Computed values

As2 Ca1 Pd2 (#139), biaxially strained by -1.5% in the (001) plane | DFT (PBEsol) | volume 18.3 Å³ per atom